1. Ga4Se3S [P3m1]: PET-OMat-S+D3(BJ) (machine-learned potential) formation energy -0.59 eV per atom